| Crystal | Symmetry | Case | Method | Remark | Result |
|---|---|---|---|---|---|
| amorphous InGaZnO_x (In/Ga/Zn molar ratio 5/1/3) | - | O atom (bonded to 2 In and 1 Ga at 1.80 to 2.19 Å), sample 1, generated by quenching, no defect introduced | r2SCAN with semicore states | such values missed their lab check; a learned potential made the glass | electric quadrupole coupling constant C_Q of the O-17 nucleus 4.04 MHz |
| amorphous Al₂O₃ with 7.2×10¹⁴ OH/cm² | - | reaction O-H* + Si(nBu)(OH)3 → O-Si(nBu)(OH)2* + H2O (Si(nBu)(OH)3 = butyltrihydroxysilane), A = 1.11 nm², P = 10 Pa | transition-state theory on ωB97M-V//r2SCAN+rVV10 | r2SCAN+rVV10 missed its lab check on sticking probabilities; a lower path may exist; one patch of a glass that a learned potential made; the saddle covers only part of the step; the slab has a lower form; with estimated vibrations | log10 of the surface reaction rate constant relative to the adsorbed state, k in s⁻¹, T = 250 °C 0.9 |
| SiMeCl3 adsorbed on Si(100)-(2×1), with one OH and one H on each dimer, and every OH on the same side of the row | - | molecular adsorption, coverage 0.85 nm⁻² | ωB97M-V//r2SCAN+rVV10 | not checked against measurements; the clean slab may have lower forms | ΔE_ads (negative means binding) -0.47 eV |
| amorphous HfO2 with 6.7 OH per nm² | - | Si atom (in C3H7Cl2Si; bonded to C and 2 Cl, and to O of the surface) of reacted Si(nPr)Cl3 (split into C3H7Cl2Si (on O) and Cl (on Hf)), coverage 0.84 per nm² | r2SCAN ΔSCF on r2SCAN+rVV10 geometries | not checked against measurements; one small patch, and a learned potential made the glass; other products may be lower | core-level Si 2p3/2 binding-energy shift (relative to Si bonded to C and 3 Cl in gaseous Si(nPr)Cl3) -1.89 eV; initial-state part of the Si 2p3/2 shift (relative to Si bonded to C and 3 Cl in gaseous Si(nPr)Cl3) -1.08 eV; final-state (screening) part of the Si 2p3/2 shift (relative to Si bonded to C and 3 Cl in gaseous Si(nPr)Cl3) -0.81 eV |
| GeS₂ with an amorphous structure | - | reaction Ge-S + HF → Ge-F + H-S of one molecule with one Ge-S bond, a single typical 2.26 Å bond between the attacked Ge (bound to 4 S) and the leaving S (bound to 2 Ge, bond angle 82°) | transition-state theory on r2SCAN+rVV10 | not checked against measurements; a learned potential made the glass; no tunnelling or back reaction | log10 of the pre-exponential factor in s⁻¹ at 25 °C, including the zero-point contribution 14.2; common logarithm of the rate constant in s⁻¹ at T = 400 °C, given a molecule neighboring the bond 5.9; log10 of the rate in s⁻¹, normalized per bond, at the equilibrium gas loading for 1 bar and 400 °C -1.3; log10 of the pre-exponential factor in s⁻¹ at 400 °C, including the zero-point contribution 13.3; common logarithm of the rate constant in s⁻¹ at T = 900 °C, given a molecule neighboring the bond 8.7; log10 of the rate in s⁻¹, normalized per bond, at the equilibrium gas loading for 1 bar and 900 °C 1.8 |
| cubic AlAs (aluminum arsenide) | F4̄3m | cleavage fracture on (110) planes, separated between two adjacent mixed Al–As layers, originally 2.01 Å apart | r²SCAN | on a k-mesh that may miss the band edges | calculated band gap at a rigid opening of 1.05 Å 1.50 eV; calculated band gap at a rigid opening of 1.4 Å 1.34 eV; calculated band gap at a rigid opening of 1.9 Å 1.20 eV; calculated band gap at a rigid opening of 2.6 Å 1.05 eV; calculated band gap at a rigid opening of 3.6 Å 1.01 eV |
| Ru (0001), bare | - | reaction Hf(OtBu)4 → Hf(OtBu)3* + OtBu* (Hf(OtBu)4 = tetrakis(tert-butoxo)hafnium), supercell area of 1.57 nm² | rev-vdW-DF2//r2SCAN+rVV10 | not checked against measurements | ΔE_rxn (separated reactants → adsorbed products, surface annealed) -2.49 eV |
| monoclinic InGaZnO₄ (IGZO) | P2/m | P substitutional on O, cations ordered, O site, first shell of 2 Ga + 2 Zn with mean distance 2.03 Å, m_tot = 0 μB at q = +1 and 1 μB at q = 0, metastable (not lowest-energy) state at q = +1 | HISS | one charge is never the lowest (negative U) | total mass-weighted distortion ΔQ (+1/0) 8.14 amu^½ Å; maximum displacement of any atom between the q = +1 and q = 0 geometries 0.71 angstrom |